DFT results

compound	space group	case	functional	remark	electron work function [eV]	experimental value
Bi$_{2}$Sb$_{2}$S$_{3}$Te$_{3}$	-	neutral Bi-on-Te antisite defect (next to 2 Bi and 1 Sb) in a sheet, calculated in a cell of 20 atoms	hybrid DFT (HSE06)	doubtful	5.30	-
Ti$_{2}$RuSi$_{2}$	-	thin film exposing the (100) face, around 9 Å in thickness, indices relative to the ordered structure's axes, outermost Ti exchanged for V	MS1	-	4.67	-
PdCrO$_{4}$ (010)	Cmmm	d$_{slab}$ = 9.5 Å	DFT (PBEsol)	-	6.01	-
SbVS4	P2/m	sheet, 3 layers	r2SCAN+D3(BJ)	-	5.76	-
Ba2AuSe	Pmmn	(100) surface, 9.1 Å film	DFT (LDA)	-	2.19	-
BaSrCuGe	R3m	(11-20) surface, 10.8 Å film	EV93	-	2.37	-
HfTiTaPd (110)	P4mm	d$_{slab}$ = 4.6 Å	r2SCAN+SOC	-	3.97	-
HfZr$_{2}$Ti$_{2}$N$_{5}$ (010)	Immm	d$_{slab}$ = 8.9 Å	DFT (r2SCAN)	-	2.24	-
As$_{5}$P	Aem2	two-dimensional structure, 2-layer slab	DFT (LDA)	doubtful	4.00	-
La$_{2}$GaTe (11-20)	R-3m	d$_{slab}$ = 4.3 Å	hybrid DFT (HSE06)	-	2.96	-
HfWO$_{4}$ (110)	I4$_{1}$md	d$_{slab}$ = 9.6 Å	DFT (PBEsol)	-	4.37	-
Ni$_{3}$AuBi$_{8}$ (0001)	R-3	d$_{slab}$ = 11.2 Å	DFT (r2SCAN)	doubtful: the cells may differ in a second way, such as a distortion that only some of them made, so their differences needn't come from the stated change	4.14	-
Hf$_{3}$SSe$_{2}$Te$_{3}$	R3	two-dimensional structure, 2-layer slab	DFT (PBEsol)	doubtful	4.86	-
HfTi$_{3}$Bi$_{2}$P$_{2}$ (11-20)	P3m1	d$_{slab}$ = 7.3 Å	BEEF-vdW	-	4.39	-
Ag (311)	-	d$_{slab}$ = 9.8 Å	DFT (PBEsol)	-	4.29	Ag (Fm-3m): work function = 4.3 eV (approximate)
Sc6Te2Se	C2/m	(010) surface, 7.6 Å film	vdW-DF-cx	-	2.61	-